Simulation summary

Task: estimate the result of a mean-field microkinetic model on optB88-vdW//rev-vdW-DF2 (worse than guessing on published processes) for thermal ALD of Cu on Cu(111) using Cu(acac)2 and Zn(C2H5)2 (doses: 10 Pa for 2 s then 100 Pa for 10 s, with 5 s purges, acac: acetylacetonate) (remark: this model missed its lab check; the precursor already loosens a ligand as it lands; the model has no sink for the precursor's carbon, so any that stays limits growth; self-limited growth, with solid C favoured).
Answer: net Cu atom uptake per ALD cycle at 400 °C 5.7 atoms/nm²

Task: estimate the DD-PBE0 on HSE06 geometries result for Tc on Sn's site in rutile SnO2 (P42/mnm) (charge +1, spin 1, about C2h symmetry, nucleus: Sn with 6 O at 2.06 to 2.10 Å, 3.73 Å from the atom with the most spin, mean of 2 alike).
Answer: integrated spin magnetization in the atom's Voronoi volume 0.002 electrons

Task: estimate the HSE06 hybrid DFT result for interstitial H near the interface of Si3N4 on the polar faces of Al0.25Ga0.75N (2.0 Å into the amorphous Si3N4 from interface 2, the N face, (000-1), of Al0.25Ga0.75N against Si3N4, bonded to 1 N at charge +1, bonded to 1 N at charge -1) (remark: one site in one model; includes a wider rearrangement of the stack; the defect moves or rebonds away from this site; the H stays a proton, with its electrons on the stack's own atoms; not converged with the cell's size; this method missed its lab check; includes rebonding).
Answer: configuration coordinate displacement ΔQ for the +1/-1 transition 10.9 amu^½ Å

Q: What does DFT (PBEsol) give for the band of the antisymmetric C-H stretch of CH2 bonded to C and O (3 modes per cell) at the reacting site after the step O-H* + Hf(OEt)4 → O-Hf(OEt)3* + EtOH on α-cristobalite SiO2(101) with 4.9 single silanols per nm² (1.6 nm² cell) (remark: the product may have lower forms)?
A: The bond length averaged over the stretching bonds is 1.108 angstrom.

Task: estimate the HISS result for the O(i)–O(i) pair in β-trisilicon tetranitride (P63/m) (spin magnetic moments of 0 and 1 μB in charge states 0 and -1, respectively, metastable in charge state -1) (remark: this method missed its lab check).
Answer: acceptor level (0/-) above E_v 2.51 eV and acceptor level (0/-) below E_c 4.12 eV

Task: estimate the rev-vdW-DF2//r²SCAN+rVV10 result for the removal of one surface atom as Ge(g) on Ge(100)-(2×1) + 1 H per dimer atom + 18.8 O/nm² (1.28 nm^2 surface supercell) (remark: not checked against measurements; a rebuilt layer, which a real surface needn't reach; an upper bound).
Answer: ΔE_rem (minimum over sites found, any ligands supplied by the surface) 5.26 eV

Task: estimate the RPBE//rev-vdW-DF2 result for the reaction O3* → O2* + O* on Ru(0001) precovered with 5.9 Cl per nm² (1.02 nm² cell) (remark: an adsorbed state may be short-lived; it may split as it lands; no saddle, as the path falls straight to the products; the top lies below the separated reactants or products).
Answer: activation energy along the proposed path, from the adsorbed reactant -0.01 eV

Q: What does HSE06 hybrid DFT give for the Au(Si)–Sb(Si) pair in diamond cubic elemental silicon (charge +1, spin 1/2, about Cs symmetry, nucleus: Si with 4 Si at 2.35 to 2.37 Å, 7.81 Å from the atom with the most spin, mean of 2 alike) (remark: the ground state is unsure)?
A: The integrated spin magnetization in the atom's Voronoi volume is 0.017 electrons, the s-orbital spin population in the atom's PAW sphere is 0.001 electrons, the spin-up minus spin-down p occupation in the atom's PAW sphere is 0.007 electrons and the integrated d spin density inside the atomic PAW sphere is 0.001 electrons.

Task: estimate the r²SCAN on HSE06 geometries result for the N(O)–Y(Hf) pair in m-hafnium dioxide (charge -1, spin 1/2, on the O site with 4 Hf at a mean 2.20 Å, about C1 symmetry, nucleus: O with 3 Hf at 2.13 to 2.19 Å and 1 Y at 2.24 Å, 2.73 Å from the atom with the most spin) (remark: this charge is never the stable one; in a test radical the isotropic part was over 25% off the all-electron value).
Answer: isotropic hyperfine interaction with the oxygen-17 nucleus -7.59 MHz and anisotropic part b of the ¹⁷O hyperfine interaction (A∥ = a_iso + 2b) -4.26 MHz

Task: estimate the HSE06 on r²SCAN geometries result for a Zn atom (bonded to 4 O; 3.58 Å from the defect) at an O vacancy holding one H (charge -1; as H on metal; the missing O was bonded to 2 Ga and 1 Zn; nearest metals Ga at 1.7 Å, Zn at 1.9 Å, Ga at 2.5 Å, Zn at 3.2 Å and Ga at 3.3 Å) in amorphous 1:3:6 indium-gallium-zinc oxide (remark: such values missed their lab check; a learned potential made the glass; it may ionize in a larger cell; metals trap two of the electrons, and in HSE06 such forms are almost never as stable as charge +1).
Answer: ⁶⁷Zn quadrupolar coupling constant C_Q -20.1 MHz

Task: estimate the r²SCAN ΔSCF on r²SCAN+rVV10 geometries result for an N atom (in C2H6N; bonded to 2 C, and to Ga of the surface) of reacted SiH(NMe2)3 (split into C4H12N2Si (on Ga and O), H (on Ga) and C2H6N (on Ga)) on bare (010) β-Ga2O3 (θ = 0.73 nm⁻²) (remark: its lab check passed, but had no case like this; the surface is metastable, as it has a lower form; other products may be lower).
Answer: binding energy E_b of the nitrogen 1s level with respect to the vacuum level of the surface without adsorbates (calibrated to one measured line) 403.60 eV

Task: estimate the ωB97X-D3(BJ) result for gaseous PMe2(NEtMe) (name: (ethylmethylamino)dimethylphosphine).
Answer: P Hirshfeld charge 0.14 e, Hirshfeld group charge of each methyl ligand -0.04 e and sum of Hirshfeld atomic charges over the ethylmethylamido ligand -0.06 e

Task: estimate the r²SCAN+rVV10 + harmonic transition-state theory on rescaled r²SCAN geometries and vibrations result for S(i) diffusion in tantalum monocarbide (TaC) (Fm-3m) (lowest-energy state has S occupying a C site with that C displaced, S2 partial pressure 1 bar, assuming dilute solution and no compound) (remark: not checked against measurements; the small cell strains the interstitial, raising its energy; the small cell strains the saddle, raising its energy).
Answer: log10 permeability in atoms/(m·s) at 100 °C -108.8, log10 permeability in atoms/(m·s) at 400 °C -52.6 and log10 permeability in atoms/(m·s) at 800 °C -26.5

Q: What does r2SCAN meta-GGA give for amorphous SiO2 (densified) containing one interstitial Co atom (q = +2, ensemble mean over amorphous models, lowest-energy site in each) (remark: this method missed its lab check; the glass is a bond-switching model)?
A: The minimum interatomic distance to Co is 2.01 angstrom.

Q: What does LAK ΔSCF on r²SCAN geometries give for a Ga atom (with a share of the trapped electrons; neighbours O at 1.90, 1.90 and 1.92 Å; nearest metal Ga at 2.46 Å; 3.9 Å from the defect) at an O vacancy holding one H (charge -1; as H on metal; the missing O was bonded to 2 Ga and 1 Zn; nearest metals Ga at 1.6 Å, Zn at 1.8 Å, Ga at 3.1 Å, Zn at 3.4 Å and Ga at 3.5 Å) in amorphous ternary oxide containing gallium and zinc in a mole ratio of 2 to 1 (remark: not checked against measurements; a learned potential made the glass; metals trap two of the electrons; without the cell's charged background, about 0.2 eV higher per unit of positive charge)?
A: The gallium 2p core-level binding energy minus its mean value in the film without defects is -0.59 eV.

Q: What does HSE06 on r²SCAN geometries (VASP) give for substitutional Ca on the Al site at the (111) intrinsic stacking fault in aluminium nitride (AlN) (F-43m) (charge state -1) (remark: not checked against measurements; uncertain by about 0.02 eV from the potential step across the fault)?
A: The dopant segregation energy at the site closest to the fault plane, taken from the side of the polar fault with the lower dopant energy, negative values meaning segregation is favored is 0.195 eV and the dopant segregation energy at the most favorable site near the fault, taken from the side of the polar fault with the lower dopant energy, negative values meaning segregation is favored is -0.083 eV.